compound & symmetry & case & theory & remark & theoretical band gap [eV] & experiment \\
\hline
K3Rh3TeSe5 & Cm, No. 8 & - & r2SCAN+SOC & - & 1.0 & - \\
molybdenum vanadium carbide (MoV3C4) & Pmm2, No. 25 & - & optB86b-vdW & - & 0.0 & - \\
Ta4GeSi7 & P4mm, No. 99 & - & HSE12s+SOC & - & 0.0 & - \\
barium zirconium niobium oxide (Ba2ZrNbO6) & Fm-3m, No. 225 & at a pressure of 6 GPa & HSE06 & - & 0.0 & - \\
In4PAsSb2 & I-42m, No. 121 & - & LDA & - & 0.0 & - \\
Hg3S2Se & Immm, No. 71 & - & PBEsol & - & 0.0 & - \\
cubic zinc selenide & - & -3% axial strain in the [001] direction & PBEsol & - & 1.2 & unstrained ZnSe (zincblende, F-43m): band gap 2.67 eV \\
Ca4Cd & I4/m & - & HSE06 & - & 0.0 & - \\
titanium vanadium molybdenum carbide (Ti2VMoC4) & R3m, No. 160 & - & HSE06 & - & 0.0 & - \\
ScSi2NbO8 & I-4m2 & - & HSE06 & - & 4.5 & - \\
intermetallic TiCr5 & C2/m, No. 12 & (010) biaxial strain, ε∥ = -2.4%, ε⊥ = 0 & r2SCAN+rVV10 & - & 0.0 & - \\
SnGeSi & P-3m1, No. 164 & - & HSE06 & doubtful & 0.2 & - \\
magnesium cadmium sulfide (MgCdS2) & Cm, No. 8 & - & HSE06 & - & 3.1 & - \\
scandium indium yttrium nitride (Sc6InYN8) & R3m, No. 160 & - & HSE06 & - & 1.2 & - \\
MgZn4S3Te2 & Cm, No. 8 & - & r2SCAN+D3(BJ) & - & 1.8 & - \\
zirconium nickel silicide (ZrNi2Si2) & I4/mmm, No. 139 & (110) biaxial strain, ε∥ = -2.25%, ε⊥ = 0 & optB86b-vdW & - & 0.0 & - \\